We ran r2SCAN on HSE06 geometries on interstitial O (O_i) in magnesia (MgO) [Fm-3m] (charge +1, spin 1/2, about C2h symmetry, nucleus: Mg with 6 O at 1.94 to 2.17 Å, 1.95 Å from the atom with the most spin, mean of 4 alike) (remark: the isotropic part lacks core polarization) and found that its isotropic ²⁵Mg hyperfine coupling a is 1.29 MHz and its axial ²⁵Mg hyperfine coupling b (A∥ = a + 2b) is -0.23 MHz.